- amorphous Si3N4 with 4.3 NH2 and 4.3 NH per nm², HfCl4 adsorbed on a full inhibitor layer of 1,2-ethanedithiol (bound by ethanedithiol + NH2* → C2H5S2* + NH3; 3.4 per nm²), less one molecule per cell,, 1.16 nm² cell: transition-state theory on optB88-vdW//r²SCAN+rVV10 (remark: not checked against measurements; one patch of a glass that a learned potential made; the reference layer relaxed to a lower form; the slab has a lower form; with estimated vibrations) Arrhenius desorption activation energy of the intact molecule at 250 °C 1.18 eV, base-10 logarithm of the rate constant for desorption of the intact molecule in s⁻¹ at 150 °C 3.4, base-10 logarithm of the rate constant for desorption of the intact molecule in s⁻¹ at 250 °C 6.1, base-10 logarithm of the rate constant for desorption of the intact molecule in s⁻¹ at 350 °C 7.9
- α-cristobalite SiO2(101) with 4.9 single silanols per nm², bis(ethylcyclopentadienyl)ruthenium adsorbed on a full inhibitor layer of (dimethylamino)trimethylsilane (bound by SiMe3(NMe2) + H* → SiC3H9* + C2H7N; 2.5 per nm²), less one molecule per cell,, 1.63 nm² cell: transition-state theory on r²SCAN+rVV10 (remark: not checked against measurements; with estimated vibrations) Arrhenius desorption activation energy of the intact molecule at 250 °C 0.74 eV, log10 of the frequency factor for molecular desorption in s⁻¹ at 250 °C 18.2, base-10 logarithm of the rate constant for desorption of the intact molecule in s⁻¹ at 150 °C 9.4, base-10 logarithm of the rate constant for desorption of the intact molecule in s⁻¹ at 250 °C 11.1, base-10 logarithm of the rate constant for desorption of the intact molecule in s⁻¹ at 350 °C 12.3
- bare ruthenium(0001), (ethylcyclopentadienyl)(pyrrolyl)ruthenium adsorbed on a full inhibitor layer of acetic acid (bound by AcOH → C2H3O2* + ½ H2; 7.6 per nm²), less one molecule per cell,, in-plane cell area 1.57 nm²: transition-state theory on r²SCAN+rVV10 (remark: not checked against measurements; with estimated vibrations) Arrhenius desorption activation energy of the intact molecule at 250 °C 0.52 eV, log10 of the frequency factor for molecular desorption in s⁻¹ at 250 °C 18.0, base-10 logarithm of the rate constant for desorption of the intact molecule in s⁻¹ at 150 °C 11.7, base-10 logarithm of the rate constant for desorption of the intact molecule in s⁻¹ at 250 °C 12.9
- bare W(110), dicarbonyl(methylcyclopentadienyl)(nitrosyl)molybdenum adsorbed on a full inhibitor layer of butanethiol (bound by BuSH → C4H9* + S* + ½ H2; 2.7 per nm²), 1.48 nm² cell: transition-state theory on optB88-vdW//r²SCAN+rVV10 (remark: not checked against measurements; with estimated vibrations) Arrhenius desorption activation energy of the intact molecule at 250 °C 0.83 eV, base-10 logarithm of the rate constant for desorption of the intact molecule in s⁻¹ at 150 °C 8.0, base-10 logarithm of the rate constant for desorption of the intact molecule in s⁻¹ at 250 °C 9.9, base-10 logarithm of the rate constant for desorption of the intact molecule in s⁻¹ at 350 °C 11.2